Formula; Symmetry; Theory; Bulk modulus B0 [GPa]
Cu1 Ga1 Hf1 Sc1; F-43m; MACE-MPA-0 (machine-learned potential); 95